First-principles data

With optB88-vdW//rev-vdW-DF2, we obtain for the reaction Mo((CH3)3CN)2Cl2* + Al* → Mo((CH3)3CN)2Cl* + AlCl* on Mo(110) precovered with 14.3 Al per nm² (cell cross-section 1.75 nm^2) (remark: the same calculation in rev-vdW-DF2 missed its lab check on clean surfaces' barriers; an adsorbed state may be short-lived; it may split as it lands) an E_act vs. separately adsorbed reactants of 0.39 eV.

With RPBE//rev-vdW-DF2, we obtain for the reaction of adsorbed Ir(CH2CHCHCH2) with adsorbed O to give adsorbed Ir and adsorbed CH2CHCH(CH2)O on the (100) surface of iridium (remark: the saddle is only one stage's, and another may be higher; DFT didn't follow the whole path) an E_act vs. separately adsorbed reactants of 1.93 eV.

With r2SCAN+rVV10//rev-vdW-DF2, we obtain for the reaction Rh(acac)(cod)* + H* → Rh(cod)* + Hacac* on Rh(211) precovered with 11.2 H per nm² (1.78 nm² cell, Hacac: acetylacetone (enol), acac: acetylacetonate, cod: 1,5-cyclooctadiene) (remark: the same calculation in rev-vdW-DF2 missed its lab check on clean surfaces' barriers; the barrier may be too high, as the path starts above the reactants' lowest state; the barrier may be too low, as DFT didn't follow the whole path; DFT didn't follow the whole path; the slab's lower magnetic state isn't used) an E_act vs. separately adsorbed reactants of 1.54 eV.

With rev-vdW-DF2, we obtain for the reaction ZrBr4* + AlH3* → AlH3Br* + ZrBr3* on Al-terminated D023-ZrAl3(110) (remark: this method missed its lab check; the barrier may be too low, as DFT didn't follow the whole path; a much lower path may exist) an E_act vs. separately adsorbed reactants of 1.48 eV.

With RPBE//rev-vdW-DF2, we obtain for the reaction Ni(tmeda)Cl* + AlH3Cl* → NiH(tmeda)Cl* + AlH2Cl* on Al-terminated Ni2Al3(10-11) (tmeda: tetramethylethylenediamine) (remark: the barrier may be far too high, as the path may not begin at the reactant's lowest pose; only an estimate, as no saddle converged) an E_act vs. separately adsorbed reactants of 0.82 eV.

Calculations on the surface step SiH4* + Br* → SiH3* + HBr* on Si-terminated tetragonal MoSi2(112) with 6.5 Br per nm² already adsorbed (cell cross-section 1.24 nm^2) with rev-vdW-DF2 (remark: this method missed its lab check on clean surfaces' barriers; the surface itself rearranges; the layer has a lower arrangement that the search missed; the layer rearranges into a higher form than its reference, and a lower one may exist) yield an E_act vs. separately adsorbed reactants of 2.07 eV.

Calculations on the CoCl2* + Si* → CoCl* + SiCl* step on Si-terminated CoSi2(111) bearing a Si precoverage of 16.1 atoms per nm² (cell cross-section 1.12 nm^2) with optB88-vdW//rev-vdW-DF2 (remark: the same calculation in rev-vdW-DF2 missed its lab check on clean surfaces' barriers; it may split as it lands; the barrier may be too low, as DFT didn't follow the whole path; DFT didn't follow the whole path) yield an E_act vs. separately adsorbed reactants of 0.26 eV.

With r2SCAN+rVV10//rev-vdW-DF2, we obtain for the reaction Ti(N(CH3)2)2Cl2* + H* → Ti(N(CH3)2)2Cl* + HCl* on Si-terminated C49-TiSi2(021) (axes a < c < b) (remark: the same calculation in rev-vdW-DF2 missed its lab check) an E_act vs. separately adsorbed reactants of 1.58 eV.

Calculations on the reaction RuCl4* + Zn* → RuCl3* + ZnCl* on Ru(0001) precovered with 15.7 Zn per nm² (1.02 nm² cell) with r2SCAN+rVV10//rev-vdW-DF2 (remark: the same calculation in rev-vdW-DF2 missed its lab check on clean surfaces' barriers; the path's real top is probably higher; the barrier may be too low, as DFT didn't follow the whole path; only an estimate, as no saddle converged) yield an E_act vs. separately adsorbed reactants of 0.23 eV.

With rev-vdW-DF2, we obtain for the formation of NH* and OH* from NH2* and O* on the silicon-terminated HfSi(210) surface (indexed with b < c < a) (remark: this method missed its lab check) an E_act vs. separately adsorbed reactants of 1.30 eV.

Calculations on the reaction TiCp2(NH)* + H* → TiCp(NH)* + CpH* on N/Ti-terminated TiN(100) with optB88-vdW//rev-vdW-DF2 (remark: the same calculation in rev-vdW-DF2 missed its lab check; only an estimate, as no saddle converged) yield an E_act vs. separately adsorbed reactants of 0.72 eV.

Calculations on the reaction cyclo[CCH2CH2CHCCHCH2CH]* + O* → cyclo[CCHCH2CHCCHCH2CH]* + OH* on Pt(111) with optB88-vdW//rev-vdW-DF2 (remark: the same calculation in rev-vdW-DF2 missed its lab check) yield an E_act vs. separately adsorbed reactants of 1.44 eV.

With rev-vdW-DF2, we obtain for the reaction of Al(CH3CH(CH2)CH3)2* with RuF5* to form Al(CH3CH(CH2)CH3)2F* and RuF4* on Al-terminated RuAl(100) (remark: this method missed its lab check; a lower minimum lies just before the saddle; only an estimate, as no saddle converged) an E_act vs. separately adsorbed reactants of 0.22 eV.

With optB88-vdW//rev-vdW-DF2, we obtain for the reaction Cu(CH3CH(CH2)CH3)* + H* → Cu* + CH3CH(CH3)CH3* on Al/Cu-terminated η2-CuAl(001) (axes b < c < a) (remark: the same calculation in rev-vdW-DF2 missed its lab check; a lower minimum lies just before the saddle) an E_act vs. separately adsorbed reactants of 1.19 eV.

Calculations on the reaction NiHCl* + H* → NiCl* + H2* on Ni(111) with RPBE//rev-vdW-DF2 yield an E_act vs. separately adsorbed reactants of 1.04 eV.

With rev-vdW-DF2, we obtain for the elementary step ZrF4(ads) + SiH3(ads) → ZrF3(ads) + SiH3F(ads) on Si-terminated ZrSi2(021) (c < a < b axis setting) (remark: this method missed its lab check; the saddle is only one stage's, and another may be higher; DFT didn't follow the whole path) an E_act vs. separately adsorbed reactants of 1.36 eV.

With optB88-vdW//rev-vdW-DF2, we obtain for the MoCl5* + Si* → MoCl4* + SiCl* step on Si-terminated Mo3Si(110) bearing a Si precoverage of 8.9 atoms per nm² (cell cross-section 1.35 nm^2) (remark: the same calculation in rev-vdW-DF2 missed its lab check on clean surfaces' barriers; it may split as it lands) an E_act vs. separately adsorbed reactants of 0.68 eV.

With r2SCAN+rVV10//rev-vdW-DF2, we obtain for the reaction Co(iPr-amd)2* + H* → Co(iPr-amd)* + HiPr-amd* on Co(0001) (HiPr-amd: N,N'-diisopropylacetamidine, iPr-amd: N,N'-diisopropylacetamidinate) (remark: the same calculation in rev-vdW-DF2 missed its lab check; its magnetic state may differ from rev-vdW-DF2's; a lower minimum lies just before the saddle; DFT didn't follow the whole path) an E_act vs. separately adsorbed reactants of 1.07 eV.

Calculations on the reaction HfNCl3* + H* → HfNCl2* + HCl* on Hf/N-terminated HfN(100) with RPBE//rev-vdW-DF2 (remark: freeing the products takes more than this barrier; a much lower path may exist; the path's real top is probably higher; only an estimate, as no saddle converged; a reactant or product has no intact minimum) yield an E_act vs. separately adsorbed reactants of 2.79 eV.

With rev-vdW-DF2, we obtain for the TiF4* + SiH3* → TiF3* + SiH3F* step on the (0001) surface of Ti5Si3 with mixed Si/Ti termination (remark: this method missed its lab check; the program warned about an electronic state; only an estimate, as no saddle converged) an E_act vs. separately adsorbed reactants of 0.82 eV.

Calculations on the reaction ScBr3* + H* → ScBr2* + HBr* on Sc/Si-terminated ScSi(010) (axes c < a < b) with rev-vdW-DF2 (remark: this method missed its lab check; the path's real top is probably higher; probably too high; only an estimate, as no saddle converged; the top lies below the separated reactants or products) yield an E_act vs. separately adsorbed reactants of 2.93 eV.

Calculations on MoO2Br2(a) + Si(a) → MoO2Br(a) + SiBr(a) on Mo5Si3(110) (Si-terminated) with optB88-vdW//rev-vdW-DF2 (remark: the same calculation in rev-vdW-DF2 missed its lab check) yield an E_act vs. separately adsorbed reactants of 0.79 eV.

Calculations on the β-Mo2N(001) surface reaction MoNF5(ad) + H(ad) → MoNF4(ad) + HF(ad) (Mo/N termination) with optB88-vdW//rev-vdW-DF2 (remark: the same calculation in rev-vdW-DF2 missed its lab check; the program warned about an electronic state; the path's real top is probably higher; only an estimate, as no saddle converged) yield an E_act vs. separately adsorbed reactants of 1.34 eV.

With RPBE//rev-vdW-DF2, we obtain for Al(CH3)3* + WOF4* → Al(CH3)3F* + WOF3* on W(110) (remark: further bonds break past the saddle) an E_act vs. separately adsorbed reactants of 0.32 eV.